Calculated properties

| crystal | symmetry | method | result |
|---|---|---|---|
| C₉H₈N₂O₇S | P1̄, #2 | r²SCAN+rVV10 | distance to the next valence band 0.10 eV |
| C6H11ClNO2Rh | P-1 | r²SCAN+rVV10 | electron density of states mass 7.9 m_e; effective density of conduction states at 300 K 5.5e+20 per cm³; distance to the next conduction band 0.07 eV; hole mass 39 m_e; hole density of states mass 16 m_e; effective density of valence states at 300 K 1.7e+21 per cm³ |
| TaCa₂Li₃Se₆ | C2/m, #12 | r²SCAN | energy above hull 38 meV/atom; cohesive energy 4.19 eV/atom; density 4.66 g/cm³; formation energy with spin-orbit coupling -1.525 eV/atom |
| TlNi2S3 | R-3m | r²SCAN | calculated least direct gap with spin-orbit coupling 0.70 eV |
| tetragonal yttrium tantalate | I4₁/a, #88 | r²SCAN | mean electron effective mass 2.60 m_e |
| Dy₂PmK₃O₆ | C2/m, #12 | r²SCAN | volume 16.4 Å³/atom |
| Zn₅Ca₂Si₃ | P4̄m2, #115 | r²SCAN | mean Bader basin volume (Ca) 14.1 Å³; mean Bader basin volume (Zn) 18.2 Å³; mean Bader basin volume (Si) 20.8 Å³ |
| Pd₁₄NbTi | P4/mmm, #123 | r²SCAN | permittivity at 633 nm (ε1) -10; permittivity at 633 nm (ε2) 35 |
| RhRuMg₂As₂ | Ibam, #72 | r²SCAN | interband ε2 (3 eV) 12; interband ε2 (5 eV) 10 |
| dicobalt carbide | Pnnm, #58 | HSE | calculated band gap 0.00 eV |
| Sn₃TeSe₂ | Immm, #71 | r²SCAN+rVV10 | interband ε2 (0.5 eV) 17; interband ε2 (0.75 eV) 18; interband ε2 (1 eV) 31; interband ε2 (1.25 eV) 38; interband ε2 (1.5 eV) 45; interband ε2 (2 eV) 47 |
| RuFeY₂O₇ | Imma, #74 | r²SCAN+U | net magnetic moment 0.18 μB/atom |